crystal; symmetry; theory; G [GPa]; Young's modulus E [GPa]; Poisson ratio; mass density [g/cm3]; bulk modulus [GPa]; elastic anisotropy (universal index); expt.
Nb3Sc2Si4; Pnma; r2SCAN; 104; 254; 0.23; 5.28; 155; 0.07; -
Cs4CaZn3F12; R-3m; r2SCAN; 23.5; 61.0; 0.30; 4.84; 50.7; 0.09; -
Y3MnIn3Ge2; P-62m; r2SCAN; 47.4; 118; 0.24; 6.70; 75.9; 0.22; -
PtIrCa; Imma; r2SCAN; 77.6; 202; 0.30; 13; 166; 0.32; -
LaAuZn2; Cmcm; r2SCAN; 26.3; 71.4; 0.35; 9.43; 80.7; 0.99; -
ZnV4C2Sb; P-6m2; r2SCAN; 80.8; 206; 0.28; 6.74; 154; 0.03; -
CaBiO5P; P-1; r2SCAN; 29.6; 75.4; 0.27; 5.35; 52.7; 4.7; -
NaUI6; C2; r2SCAN+U; 3.6; 9.2; 0.28; 4.67; 6.6; 0.50; -
ZnFeSnO4; P4122; r2SCAN+U; 60.8; 162; 0.33; 6.14; 161; 0.27; -
IrNiTa; P63/mmc; r2SCAN; 108; 288; 0.33; 17.1; 290; 0.73; -
MnSO3·3H2O; P212121; r2SCAN+U+rVV10; 21.6; 56.3; 0.30; 2.47; 47.5; 0.37; MnSO3(H2O)3 (gravegliaite, Pnma): density 2.39 g/cm³ (single crystal, calculated from X-ray cell)
Rh3MnV2; Cmmm; r2SCAN; 99.5; 257; 0.29; 9.46; 202; 0.88; -
IrTi3Se6; R-3; r2SCAN; 53.2; 130; 0.23; 6.82; 79.2; 0.12; -
LaRhSb; Pnma; r2SCAN; 38.0; 101; 0.33; 8.56; 97.3; 0.34; -
BaMg5Zn2; Immm; r2SCAN; 17.2; 44.6; 0.29; 3.24; 35.4; 4.0; -
AlPd2Ca; P63/mmc; r2SCAN; 32.6; 83.8; 0.28; 5.97; 59.8; 0.37; -
YNi4Au; F-43m; r2SCAN; 70.5; 184; 0.31; 10.4; 160; 0.05; -
C24H20Mn3N10O10; P-1; r2SCAN+rVV10; 7.9; 20.9; 0.33; 1.89; 17.9; 5.4; -
W3Nb4; R-3m; r2SCAN; 57.9; 160; 0.39; 13; 233; 0.90; -
NaBiSe2O8; C2/m; r2SCAN; 17.6; 43.4; 0.23; 4.61; 23.4; 1.7; -
ZnZrGe; I4/mmm; r2SCAN; 62.2; 159; 0.28; 7.31; 118; 0.76; -
Ca4NTe2; I4/mmm; r2SCAN+rVV10; 24.7; 63.4; 0.28; 3.98; 48.1; 0.65; -
Pd3NaSi2; Imm2; r2SCAN; 51.6; 135; 0.31; 6.75; 110; 0.38; density 6.68 g/cm³ (orthorhombic, directly measured, not X-ray density)
PdS2O8; C2/m; r2SCAN+rVV10; 11.9; 30.4; 0.27; 3.54; 16.4; 7.1; -
CaB2N2H10; C2; r2SCAN+rVV10; 9.2; 24.2; 0.31; 1.38; 21.4; 2.8; -
ScNbSi2; P2/c; r2SCAN; 92.4; 230; 0.24; 4.93; 148; 0.55; -
Ca3Rh2Zn4; C2/m; r2SCAN; 25.7; 66.8; 0.30; 5.33; 54.6; 0.53; -
Ni2LaGeP; I4mm; r2SCAN; 66.2; 167; 0.26; 7.32; 115; 0.44; -
Rh4Sc4Y3; Immm; r2SCAN; 24.1; 66.7; 0.38; 6.05; 93.5; 0.97; -
Cu4Pt5W; P4/mmm; r2SCAN; 81.5; 218; 0.34; 17; 225; 1.0; -
Mg4NiPtIn2; P-6m2; r2SCAN; 33.6; 88.5; 0.32; 6.33; 78.2; 0.39; -
Sc5Rh4Ir; P4/mmm; r2SCAN; 66.3; 174; 0.31; 8.32; 157; 0.02; -